PET-OMat-S (machine-learned potential) predicts that BInNP (space group R3m) has a volume of 14.1 Å³/atom. GGA-PBE predicts that Sr2HfPbO6 (space group P4/mmm) (remark: doubtful) has a hole mass (harmonic mean over directions) of 0.600 m_e. r2SCAN meta-GGA gives As2In3Sb (space group P1) a lattice constant a of 4.427 Å, a lattice constant b of 7.671 Å, a lattice constant c of 11.71 Å, a density of 5.558 g/cm³, a mean distance to the nearest neighbour of 2.676 Å and a shortest distance from In to its first shell of neighbours of 2.637 Å. GGA-PBEsol predicts that Br2ITl3 (space group P-6m2) (uniaxial strain ∥ [0001]: +0.5%) has an energy relative to the unstrained cell of 0.011 meV/atom and a uniaxial stress, positive in tension of 0.097 GPa. BLYP gives Al2PSb (space group R-3m) (remark: doubtful) a mean Fermi velocity of 9.271 10⁵ m/s. PW91 predicts that vacancy-ordered double perovskite cesium hexachlorotungstate(IV) (space group Fm-3m) has a density of states within about 0.2 eV of the Fermi level of 1.471 states/eV per atom. MACE-MPA-0 (machine-learned potential) predicts that FeW (space group Cmmm) ((001)-plane biaxial strain: -2.4%) has an energy relative to the unstrained cell of 23.83 meV/atom and a mean in-plane stress, positive in tension of -12.16 GPa. PW91 gives GeSi2 (space group P-3m1) ((0001)-plane biaxial strain: +3.6%) a lowest optical phonon at the zone centre (negative if imaginary) of 79.02 cm⁻¹.